Crystal & Space group & Functional & Spectral reflectance R(λ) at 450 nm [%] & Spectral reflectance R(λ) at 550 nm [%] & Spectral reflectance R(λ) at 633 nm [%] & Spectral reflectance R(λ) at 650 nm [%] \\
\hline
Pt₂Pd₆Sb & Immm & r²SCAN & 60 & 63 & 65 & 65 \\
Cu4Zn3Ga & P4/mmm & r²SCAN & 57 & 52 & 48 & 58 \\
Pd₄Zr₂HfP₄ & Pm & r²SCAN & 46 & 51 & 50 & 50 \\
Cu3Ag & P21/m & r²SCAN & 56 & 67 & 75 & 78 \\
Au₆Zr₂Sc & C2/m & r²SCAN & 47 & 51 & 51 & 51 \\
V2Ru3In & P4/mmm & r²SCAN & 61 & 61 & 60 & 60 \\
BiSnCa & Cmcm & r²SCAN+rVV10 & 66 & 66 & 69 & 69 \\
InRhDy & P6̄2m & r²SCAN & 53 & 47 & 46 & 48 \\
Pt₂RhW₂ & C2/m & r²SCAN & 61 & 61 & 62 & 63 \\
InRh₂La₂ & Immm & r²SCAN & 48 & 47 & 49 & 49 \\
MgInGa2 & P4/mmm & r²SCAN & 87 & 85 & 88 & 88 \\
Y4Pd15Bi & P4/mmm & r²SCAN & 57 & 50 & 47 & 46 \\